r2SCAN+rVV10 gives Hf3S5Se (space group R3) a density of 6.264 g/cm³, a mean distance to the nearest neighbour of 2.549 Å, a lattice constant a of 6.311 Å, a lattice constant c of 17.86 Å and a mean distance from the Hf site to its 6 nearest neighbours of 2.559 Å.
DFT (r2SCAN) predicts that tetragonal Ir4P3Sr (space group P4/mmm) has a density of 11.62 g/cm³, a mean distance to the nearest neighbour of 2.458 Å, a lattice constant a of 3.951 Å, a lattice constant c of 8.694 Å and a mean distance from the Ir site to its 4 nearest neighbours of 2.384 Å.
DFT (PBEsol) predicts that cubic InMn2Pt (space group F-43m) has a density of 11.38 g/cm³, a mean distance to the nearest neighbour of 2.710 Å, a lattice constant a of 6.258 Å and a mean distance from the Pt site to its 8 nearest neighbours of 2.710 Å.
DFT (r2SCAN) predicts that Rh4Cu2In2BC (space group I4/mmm) has a density of 9.811 g/cm³, a mean distance to the nearest neighbour of 2.179 Å, a lattice constant a of 5.775 Å, a lattice constant c of 8.030 Å and a mean distance from the Cu site to its 2 nearest neighbours of 2.008 Å.
DFT (r2SCAN) predicts that KAu3S2 (space group R-3m) has a density of 8.878 g/cm³, a mean distance to the nearest neighbour of 2.673 Å, a lattice constant a of 3.872 Å, a lattice constant c of 30.00 Å and a mean distance from the Au site to its first shell of neighbours of 2.734 Å.
DFT (PBEsol) predicts that Sr2FeWSe6 (space group Fm-3m) has a density of 6.166 g/cm³, a mean distance to the nearest neighbour of 2.655 Å, a lattice constant a of 9.856 Å and a mean distance from the W site to its 6 nearest neighbours of 2.486 Å.
hybrid DFT (HSE06) predicts that trigonal Cl6CrMgRb (space group P312) has a density of 2.408 g/cm³, a mean distance to the nearest neighbour of 2.481 Å, a lattice constant a of 6.337 Å, a lattice constant c of 7.425 Å and a mean distance from the Cl site to its 2 nearest neighbours of 2.429 Å.
r2SCAN+D3(BJ) gives SbTeSe4 (space group C2/m) (R-3m order) a density of 5.787 g/cm³ and a mean distance to the nearest neighbour of 2.793 Å.